RPBE//rev-vdW-DF2 predicts that the reaction 1/2 [RuCl2(CO)3]2(g) → Ru(s) + Cl2(g) + 3 CO(g) (remark: this method missed its lab check, putting depositions too far uphill) has an electronic reaction energy ΔEr of 4.45 eV, a free energy change of the reaction at 200 °C, 1 bar of each gas of 1.81 eV, a free energy change of the reaction at 300 °C, 1 bar of each gas of 1.31 eV and a free energy change of the reaction at 400 °C, 1 bar of each gas of 0.82 eV.
optB88-vdW//rev-vdW-DF2 gives the reaction MoH2(EtCp)2(g) + 4 chd(g) → Mo(s) + 4 C6H6(g) + 7 C2H4(g) (chd: 1,3-cyclohexadiene) (remark: this method missed its lab check, putting depositions too far uphill) an electronic reaction energy ΔEr of 1.37 eV, a free energy change of the reaction at 200 °C, 1 bar of each gas of -3.54 eV, a free energy change of the reaction at 300 °C, 1 bar of each gas of -4.49 eV and a free energy change of the reaction at 400 °C, 1 bar of each gas of -5.43 eV.